Compound, System, Method, Remark, Result
bare AlN(10-10) surface, "Cl atom (bonded to Si; one of 4 alike) of intact adsorbed Si2Cl6, at a coverage of 1.08/nm²", HSE06 ΔSCF on r2SCAN+rVV10 geometries, "its lab check passed, but had no case like this; at best metastable, as a reacted form is lower", "Cl 2p3/2 core ionization energy (relative to the vacuum level of the surface with no adsorbate, calibrated using one experimental peak) 205.96 eV"
Ruddlesden-Popper phase Sr5Ti4O13 with 2 Ca substituted for Sr in a cell of 2 formula units, "lowest arrangement found, stress-free, space group Cc, the ideal Ruddlesden-Popper cell's axes a ≤ b, single domain at 0 K and fixed strain", GGA-PBEsol, "the same calculation in r2SCAN+rVV10 missed its lab check; a very soft mode makes the permittivity uncertain along one axis; functionals disagree over twofold along one direction; the cell is polar, so this may be a frozen ferroelectric's response", smallest principal value of the zero-frequency dielectric tensor 50.7; second-largest principal static dielectric constant 420; largest principal component of the total (electronic + ionic) static dielectric tensor 640
Ga-Zn-O in the amorphous phase (Ga:Zn at. ratio 1:2), "O atom (bonded to 4 Zn; 1.95 Å from the defect) at an O vacancy (charge +2; the missing O was bonded to 1 Ga and 2 Zn; nearest metals Zn at 2.1 Å, Zn at 2.1 Å, Ga at 2.5 Å, Zn at 2.9 Å and Zn at 3.3 Å)", LAK on r2SCAN geometries, such values missed their lab check; a learned potential made the glass; includes a lasting rearrangement of the glass, ¹⁷O quadrupolar coupling constant C_Q -1.84 MHz
O interstitial near the amorphous HfO2/monolayer WS2 interface, "0.3 Å into the monolayer WS2 from interface 1, bonded to 3 Hf at charge +1, bonded to 3 Hf at charge -2", r2SCAN+rVV10, one site in one model; a metastable level in HSE06; the glass itself may hold the carrier; its depth differs with its charge; the same calculation in HSE06 missed its lab check, (-1/-2) charge transition level above the VBM of monolayer WS2 0.02 eV
reaction Co(CH2CHCH2)(CO)3* → Co(CH2CHCH2)(CO)2* + CO* on Co/Si-terminated CoSi(100) precovered with 5.1 I per nm², 1.56 nm² of surface per periodic cell, RPBE//rev-vdW-DF2, "the reactant is unbound in this method, so this means little", reaction barrier measured from the adsorbed reactant 3.60 eV
bixbyite yttrium oxide, "H at an interstitial site neighboring Zr substituting for Y (H(i)–Zr(Y)), charge -1, spin 1/2, on the Y site with 6 O at a mean 2.28 Å, about C1 symmetry, nucleus: Zr with 6 O at 2.15 to 2.26 Å, part of the defect and with the most spin", PBEsol on HSE06 geometries, -, ∫(ρ↑ − ρ↓) dV over the atom's Voronoi cell 0.361 electrons
amorphous InGaZnO4 with a low mass density of 4.75 g cm⁻³, "H atom (neighbours In at 1.90 Å (which has 5 O), In at 1.97 Å (3 O); nearest O at 2.65 and 2.88 Å) at an O vacancy holding one H (charge 0; as H on metal; the missing O was bonded to 2 In and 1 Zn; nearest metals In at 1.6 Å, Zn at 2.4 Å, In at 2.4 Å, Ga at 3.0 Å and In at 3.7 Å)", r²SCAN, a learned potential made the glass; it may ionize in a larger cell; this form is never the stable one in HSE06, site-projected s spin magnetisation (PAW sphere) 0.048 electrons
"crystalline SiO2 in the α-cristobalite form, (101) face, with 4.9 F atoms/nm²", "etch step (*O)SiF3 + F(g) → *O• + SiF4(g) (F• breaking the last Si-O back bond, from the Si side; once the site has reacted with 2 HF), simulation cell with a 1.63 nm² cross-section parallel to the surface", r2SCAN+rVV10, this method missed its lab check on barriers; a barrierless path may exist; semilocal DFT tends to lower or remove radicals' barriers, "ΔE‡ relative to the adsorbed state 0.27 eV; apparent activation barrier relative to the separated reactants 0.03 eV; barrier for the reverse step, starting from the adsorbed products 1.17 eV; effective barrier including desorption, defined as the largest rise from any state to a later state 0.41 eV"